Simulation summary

Nd<sub>3</sub>OsO<sub>7</sub> (Cmcm, #63); HSE (remark: 4f levels left out); calculated bandgap energy 2.47 eV
Tl<sub>2</sub>CdBr<sub>4</sub> (Pbam, #55); HSE; calculated bandgap energy 3.52 eV
Cs<sub>2</sub>La<sub>2</sub>TeS<sub>3</sub> (P3m1, #156); HSE; calculated bandgap energy 2.13 eV
Ag<sub>2</sub>ZnInS<sub>4</sub> (I-4, #82); r²SCAN; calculated bandgap energy 0.00 eV
Cd2TeS (R3m); HSE; calculated bandgap energy 0.88 eV
KLiZnO2 (C2/m); HSE; calculated bandgap energy 3.96 eV
CaEu<sub>2</sub>NbO<sub>6</sub> (P2<sub>1</sub>/c, #14); r²SCAN; calculated bandgap energy 0.00 eV
CrMoO3 (R-3); HSE; calculated bandgap energy 2.80 eV
potassium tetrachlorochromate(II) (P4/mmm, #123); r2SCAN+U+rVV10; calculated bandgap energy 3.16 eV
Cs<sub>2</sub>Au<sub>2</sub>NpTe<sub>4</sub> (C2/m, #12); r2SCAN+rVV10; calculated bandgap energy 0.00 eV
RaCuCmS<sub>3</sub> (Cmcm, #63); HSE; calculated bandgap energy 2.20 eV
Cs2KYCl6 (P21/c); r2SCAN+rVV10; calculated bandgap energy 5.81 eV
CeNpBr<sub>6</sub> (C2/m, #12); HSE; calculated bandgap energy 3.38 eV
CsRb2IrF6 (Pmmn); r²SCAN; calculated bandgap energy 2.95 eV
InNpO<sub>4</sub>(OH)<sub>2</sub> (P-1, #2); HSE; calculated bandgap energy 3.13 eV
Rb<sub>2</sub>PuO<sub>5</sub> (P4/mmm, #123); HSE; calculated bandgap energy 2.32 eV